* CdZn2S3 (P3m1, #156): DFT-LDA computed smallest direct gap 1.253 eV
* HfTiMo2C4 (C2/m, #12), -2% [010] uniaxial strain: GGA-PBE computed band gap 0.00 eV